Calculated properties

## orthorhombic AlGaS3 in Pmm2, orthorhombic
DFT-PBEsol results
V/N: 21.5 Å³/atom

## monoclinic HfSnPt2S8 in C2/c, monoclinic
DFT-PBEsol results
remark: doubtful
electron effective mass m*: 0.44 m_0